Computed values

Compound; System; Theory; Remark; Result
pristine Ru(0001); "surface Ru atom (bonded to H and 9 Ru, and to C of the adsorbate; level with the adsorbate-free surface's top heavy atom; one of 4 alike) beside intact adsorbed Pt(MeCp)Me3, adsorbed at an areal density of 0.99/nm²"; PBEsol ΔSCF on r2SCAN+rVV10 geometries; "its lab check passed, but had no case like this; partly dissociated, with a bond stretched by over 18%; at best metastable, as a reacted form is lower"; "EB(Ru 3d5/2) (EF = 0, calibrated to one experimental line) 279.81 eV; ΔBE(Ru 3d5/2) vs. the substrate peak -0.18 eV"
RuAl(110) (clean surface); "surface Ru atom (bonded to 6 Al and 4 Ru, and to Cl of the adsorbate; level with the adsorbate-free surface's top heavy atom; one of 2 alike) beside reacted HfCl4 (split into Cl3Hf (on Al and Ru) and Cl (on Al and Ru)), adsorbed at an areal density of 1.00/nm²"; PBEsol ΔSCF on r2SCAN+rVV10 geometries; "its lab check passed, but had no case like this; its calibration, in a metal, may not carry over; other products may be lower"; EB(Ru 3d5/2) (EF = 0, calibrated to one experimental line) 278.66 eV